Calculated properties

Formula, Symmetry, System, Method, Remark, Result
cubic Pt, Fm-3m, C–vacancy complex, PBEsol on rescaled r²SCAN geometries, "not checked against measurements; run without spin, though r2SCAN would give the crystal moments", log₁₀(N_vac/N_host) for a trapped C fraction of 0.5 at T = 100 °C -6.3; log₁₀(N_vac/N_host) for a trapped C fraction of 0.5 at T = 400 °C -3.8; log₁₀(N_vac/N_host) for a trapped C fraction of 0.5 at T = 800 °C -2.7
the gas-phase dissociative electron attachment e⁻ + AcOtBu → (CH3)3COCO + CH3⁻, -, parent molecule: tert-butyl acetate, ωB97M-V//ωB97X-D3(BJ), not checked against measurements, thermodynamic threshold energy at 0 K 3.92 eV
"amorphous MoO3 surface bearing 4.1 OH groups per square nanometer, a model of the native oxide on Mo metal", -, "reaction MoCl5 → MoCl4* + Cl* at a full inhibitor layer of aniline (bound by aniline + OH* → C6H6N* + H2O; 2.7 per nm²), less one molecule per cell,, A = 1.46 nm² per cell", rev-vdW-DF2//r²SCAN+rVV10, "not checked against measurements; a structure isn't fully relaxed; from a constrained structure, not a true saddle; one patch of a glass that a learned potential made", "ΔE‡ relative to the separated reactants -0.58 eV; energy barrier with respect to the adsorbed state 1.08 eV; shift of the transition-state energy by the inhibitor, inhibited less uninhibited surface, each at its best site 0.17 eV"
"Mo(110)/ZrN(001)/Mo(110) stack (bcc Mo, 4 atomic planes of rocksalt ZrN)", -, "layers given from bottom to top, coincidence supercell of 6:4:6 surface cells, strain ≤ 2%, close-packed directions rotated by 11° then 11° from one crystal to the next", r²SCAN + Landauer transport, this method missed its lab check on sharp joins of pure metals; an idealized interface, Sharvin-corrected specific resistance 2.26 fΩ m²; average reflection probability R 72.6 %; Landauer–Büttiker conductance per unit area 0.3206 ×10¹⁵ S/m²
cyclopentadiene adsorbed on Ni/Si-terminated NiSi(111), -, -, optB88-vdW//rev-vdW-DF2, the same calculation in rev-vdW-DF2 missed its lab check on binding energies, Gibbs adsorption energy within the harmonic approximation at 200 °C and 10 Pa -0.42 eV; Gibbs adsorption energy within the harmonic approximation at 300 °C and 10 Pa -0.12 eV; Gibbs adsorption energy within the harmonic approximation at 400 °C and 10 Pa 0.18 eV
wurtzite-type AlN with Sc substituting 16.7% of the cations in c-axis-oriented columns, -, "σ = 0, Al40Sc8N48 supercell, monodomain", GGA-PBEsol, -, elastic stiffness coefficient c11 (Voigt notation) 331 GPa; elastic stiffness coefficient c12 (Voigt notation) 146 GPa; elastic stiffness coefficient c13 (Voigt notation) 121 GPa; elastic stiffness coefficient c33 (Voigt notation) 272 GPa; elastic stiffness coefficient c44 (Voigt notation) 103 GPa
amorphous Ga-Zn oxide (Ga:Zn = 2:1), -, "Zn atom (bonded to 4 O and 1 H; to 4 O without the defect; 1.92 Å from the defect) at interstitial H (charge -1; as H on metal; nearest metals Zn at 1.7 Å, Zn at 1.8 Å, Zn at 1.9 Å, Ga at 3.1 Å and Ga at 3.5 Å)", LAK on r²SCAN geometries, such values missed their lab check; a learned potential made the glass; usually not the lowest form at this charge; includes a lasting rearrangement of the glass, ⁶⁷Zn quadrupole coupling constant (C_Q) -18.7 MHz
amorphous Al2O3 with 7.2 OH per nm², -, "reaction O-H* + MoCl5 → O-MoCl4* + HCl at a full inhibitor layer of CF3C2H4SH (bound by CF3C2H4SH + OH* → C3H4SF3* + H2O; 2.7 per nm²), 1.11 nm² cell", optB88-vdW//r²SCAN+rVV10, not checked against measurements; an unconfirmed saddle; one patch of a glass that a learned potential made; other bonds change too; the slab has a lower form, "ΔE‡ relative to the separated reactants -0.07 eV; energy barrier with respect to the adsorbed state 1.93 eV; shift of the transition-state energy by the inhibitor, inhibited less uninhibited surface, each at its best site 1.16 eV"
hydroxyl-terminated bixbyite Y2O3(111) with 3.1 bridging OH groups per square nanometer, -, surface Y atom (bonded to 5 O; 1.2 Å below the surface's top heavy atom; one of 3 alike), r²SCAN ΔSCF on r²SCAN+rVV10 geometries, "its lab check passed, but had no case like this; its calibration, in a metal, may not carry over; less sure for a transition metal in a compound", "Y 3d5/2 binding energy (referenced to the vacuum level, calibrated to one measured line) 160.03 eV"
pristine Ru(0001) compared with an amorphous Si3N4 surface carrying 4.3 NH2 and 4.3 NH groups per nm², -, "initial uptake of MoF6 with no inhibitor, precursor pressure of 10 Pa", transition-state theory on optB88-vdW//r²SCAN+rVV10 (no better than guessing on published processes), "r2SCAN+rVV10 missed its lab check on sticking probabilities; first steps on ideal surfaces, not a film's selectivity; one patch of a glass that a learned potential made; the slab has a lower form; this approach missed its lab check on selectivity", orders of magnitude by which uptake on Ru(0001) is faster than on Si3N4 at 250 °C 0.5
organosilicate glass (SiCOH) with CH3/Si = 2/3 (Si27C18O45H54 model), -, one HCl molecule, transition-state theory on PBE0-D3(BJ) on r²SCAN+rVV10 geometries, "not checked against measurements; the glass is a bond-switching model; may hold only below about 10^5 Pa; uncertain by an order of magnitude or more; a real film may be far more permeable; in some cells one of the path's saddles is unconfirmed, so the barrier may be too low, or a lower path may be missing, or the top is approximate, as no saddle converged, or what the saddle joins is unconfirmed", "log10 permeability in mol/(m s Pa) at 25 °C (dilute-gas limit, median of 5 cells) -16.2"
low-density amorphous InGaZnO4 (5.53 g/cm³), -, "Ga atom (bonded to 4 O at 1.84 to 1.87 Å) (the lower in coupling of 2 such), quenched structure 4, no defects", LAK on r²SCAN geometries, such values missed their lab check; a learned potential made the glass, C_Q (e²qQ/h) of ⁷¹Ga -11.6 MHz
bare RuAl(110), -, "surface Ru atom (bonded to 6 Al and 4 Ru, and to N of the adsorbate; 0.3 Å above the adsorbate-free surface's top heavy atom; one of 2 alike) beside intact adsorbed Ti(NMe2)4, coverage 1.00 per nm²", RPBE ΔSCF on r²SCAN+rVV10 geometries, "its lab check passed, but had no case like this", ΔBE(Ru 3d5/2) vs. the substrate peak 0.31 eV
oxygen vacancy near the a-Al2O3/a-InGaZnO4 interface, -, "6.4 Å into the amorphous InGaZnO4 from interface 1, total charge 0, reaction: the O vacancy + H2 → 2 H on its cations", r²SCAN, one path at one site in one model; an end point may not be fully relaxed; not checked against measurements, ΔEIS vs. neutral site + H2(g) 0.44 eV
gas-phase dissociation In(O2CH)3⁺ (rearranged) → In(O2CH)2 + O2CH⁺ (rearranged), -, -, ωB97M-V//ωB97X-D3(BJ), not checked against measurements, dissociation energy D_0 1.36 eV
GaAs, -, "v(As)–N(As), charge 0, spin 1/2, about C1 symmetry, nucleus: Ga with 1 N at 2.07 Å and 2 As at 2.56 Å, with the most spin", HSE, this charge is never the stable one, spin density integrated over the atom's Voronoi cell 0.408 electrons; integrated s spin density inside the atomic PAW sphere 0.148 electrons; l = 1 component of the spin population in the atom's PAW sphere 0.146 electrons; d-orbital spin population in the atom's PAW sphere 0.006 electrons
Ti_Al at the Σ5 (310)[001] STGB of CsCl-type NiAl, -, 0.78 nm² per solute atom, GGA-PBEsol, not checked against measurements, "effect of solute on work of separation, per solute atom, Rice-Wang (positive = cohesion-enhancing, negative = embrittling), ground-state solute site on either fracture surface 0.08 eV"
tetragonal MoSi2, I4/mmm, "substrate-free layer, 0.39 nm thick, parallel to the (001) plane, 3 atomic layers thick, Si surface and Mo subsurface layers on each side, 1.29 Å apart before relaxation", PBEsol on rescaled r²SCAN geometries, this method missed its lab check on elements' work functions; the relaxation wasn't fully converged, WF 4.44 eV
the reaction CH3C(CH2)O* → CH2C(CH2)O* + H* on Ru(10-15), -, -, rev-vdW-DF2, not checked against measurements, energy of reaction with all species adsorbed separately -0.34 eV
hydrogen-passivated silicon (110) surface, -, "reaction SnH4(g) + H* → SnH3* + H2(g) (exchange with a surface group; the molecule's Sn atom gives one of its own H atoms to the leaving group, and takes the surface's) at a surface Si atom, A = 1.25 nm² per surface cell", rev-vdW-DF2//r²SCAN+rVV10, not checked against measurements, activation energy with respect to the adsorbed reactant 1.84 eV; ΔETS with reactants at infinite separation as reference 1.66 eV; barrier for the back reaction of the adsorbed products 2.14 eV; overall energy barrier including desorption (largest rise from any state to a later one) 1.84 eV
"one H2 molecule on free-standing monolayer 1H-WS2 with two S vacancies, one in each face and as close as they can be", -, -, RPBE-D3(0) on r²SCAN+rVV10 geometries, r2SCAN+rVV10 missed its lab check on the few such cases measured; the molecule can also react with the sheet, Ead at the equilibrium physisorption distance (negative means bound) -0.102 eV
the reaction Ir(CH3C(O)CHC(CH2)O)* → Ir* + CH3C(O)CHC(CH2)O* on Si-terminated IrSi(011) (axes b < a < c), -, -, optB88-vdW//rev-vdW-DF2, this method puts whole depositions too far uphill, energy of reaction with all species adsorbed separately -0.05 eV
AlN, -, "v(Al) center, μ_tot(q = -1) = 2 μB, μ_tot(q = -2) = 1 μB", r²SCAN, such values missed their lab check, "Franck–Condon shift dFC in charge state -1, from the geometry of charge state -2 0.48 eV; Huang–Rhys factor S for relaxation in charge state -1 from the geometry of charge state -2 7.2; ħΩ (charge -1, -1/-2 configuration coordinate) 51 meV; Franck–Condon shift dFC in charge state -2, from the geometry of charge state -1 0.49 eV; Huang–Rhys factor S for relaxation in charge state -2 from the geometry of charge state -1 7.1; ħΩ (charge -2, -1/-2 configuration coordinate) 55 meV"
gaseous COBr2⁺, -, "doublet, in loosely held pieces, cation of: carbonyl bromide", ωB97X-D3(BJ), -, C–O separation 1.118 Å; closest C-Br distance 1.733 Å